[DFT (LDA)] ilmenite-type lithium metaarsenate, neutral V_{Li} center, 40-site supercell, all Δμ = 0 relative to the elemental phases: formation enthalpy = 6.1 eV
[revPBE] Ga2Al5As7 (P1), neutral V_{Ga} center, 28-site supercell, all Δμ = 0 relative to the elemental phases (remark: doubtful: it includes the strain energy of another functional's geometry): formation enthalpy = 3.2 eV